DFT results

Compound & Symmetry & Method & Density of states within about 0.4 eV of the Fermi level [states/eV per atom] \\
\hline
GeNi$_{2}$Pd$_{2}$Si & P4mm & HSE12 & 0.118 \\